First-principles data

NaO5Ta2 in Cmmm was studied in r²SCAN+rVV10, where its density equals 7.99 g/cm³, its energy above competing phases equals 99 meV/atom, its cohesive energy equals 6.87 eV/atom and its states at Fermi level equals 0.18 per eV per atom.
Br5Hf2Se in Amm2 was studied in rev-vdW-DF2, where its density equals 5.72 g/cm³, its energy above competing phases equals 51 meV/atom and its states at Fermi level equals 0.13 per eV per atom.
Ga2GeP2 in Imm2 was studied in r2SCAN, where its density equals 4.38 g/cm³, its energy above competing phases equals 43 meV/atom and its cohesive energy equals 3.64 eV/atom.
Within r²SCAN+rVV10, Ba2MnS3 in Pnma is found to have a density of 4.39 g/cm³, an energy above competing phases of -14 meV/atom and a cohesive energy of 4.90 eV/atom.